First-principles data

near-interface O vacancy in SiO<sub>2</sub>/Si(001), d = 0.2 Å into Si from interface 2, 2 bonded Si neighbours; DFT (r2SCAN) (remark: one site in one model; shallow levels aren't counted); q for all E<sub>F</sub> within the Si band gap 0.00 e